[r²SCAN with HSE06 band edges] orthorhombic GaMg2SbN4 (space group No. 31), Zn_Ga, equilibrated with the crystal's decomposition phases: midgap formation energy = 1.31 eV